compound  symmetry  system  functional  remark  lowest optical phonon at the zone centre (negative if imaginary) [cm⁻¹]
cubic gallium arsenide  -  uniaxial strain ε = +1.6% along [110]  bond-order (force field)  -  302.0
trigonal Cu2Al3  No. 164  (0001) biaxial strain, ε = +0.8%  EAM (force field)  -  105.4
hexagonal Cs3AuTe  No. 194  -  PET-OMAD-S (machine-learned potential)  -  -27.40
tetragonal RuNi  No. 123  -  DFT-PBEsol  -  186.5
rhombohedral Al4HfZrC5  No. 160  -  DFT-PBE  -  98.87
trigonal MgZn2O3  No. 156  (0001) biaxial strain, ε = -3%  DFT-PBEsol  -  48.84
trigonal ordered Ge0.625Si0.375  No. 156  at 4 GPa  DFT-PBE  -  49.13
monoclinic AuAlCl4  No. 12  -  PET-OMAD-S+D3(BJ) (machine-learned potential)  -  -50.04
trigonal Te  P3221  -3% uniaxial strain along [1-100]  PET-OMat-S+D3(BJ) (machine-learned potential)  -  78.82
trigonal TaWCo  No. 156  -  EAM (force field)  -  41.57
hexagonal Ta2Ti3Si  No. 194  -  PET-OMat-S (machine-learned potential)  doubtful: it relaxed to a cell whose proportions differ from the given one's by over 8%  -117.1
tetragonal WSiAs  No. 129  cell parameters taken from NbSiAs  PET-OMAD-S (machine-learned potential)  -  95.06